Relaxed structures from a DFT study of the gas-phase reaction Mo(cyclo[CH2CHCHCHCHCHCH])(CO)2 + SiF(OH)(OSiH3)2 → MoH(cyclo[CH2CHCHCHCHCHCH])(OSiF(OSiH3)2)(CO)2; second reactant: a molecular model of a silanol beside a fluoride, surface modeled: silica

They can include metastable forms and fragments. Learned potentials proposed many of the starting structures.

A free molecule (9 C, 1 F, 15 H, 1 Mo, 5 O and 3 Si atoms, singlet), relaxed in ωB97X-D3(BJ):
34
pbc="F F F"
Mo -0.847 -0.24 0.801
C -1.169 1.686 -0.496
H -0.608 1.979 -1.386
C -2.264 0.786 -0.761
H -2.356 0.504 -1.813
C -3.088 0.096 0.137
H -3.712 -0.69 -0.299
C -2.956 0.164 1.54
H -3.522 -0.578 2.109
C -2.577 1.447 2.257
H -2.718 1.304 3.337
H -3.203 2.302 1.946
C -1.102 1.688 1.986
H -0.467 1.931 2.841
C -0.632 2.112 0.728
H 0.336 2.617 0.662
C -1.161 -2.241 1.023
O -1.331 -3.356 1.169
C 1.042 -0.411 1.523
O 2.097 -0.508 1.941
H -0.91 -0.627 2.457
O 0.067 -0.964 -0.938
Si 1.089 -0.275 -1.922
F 0.342 0.473 -3.128
O 2.094 -1.37 -2.596
Si 2.333 -2.932 -2.13
H 1.156 -3.772 -2.463
H 2.59 -3.005 -0.668
H 3.522 -3.437 -2.861
O 2.002 0.882 -1.209
Si 3.622 1.058 -1.004
H 4.27 1.484 -2.27
H 3.825 2.105 0.029
H 4.234 -0.213 -0.541
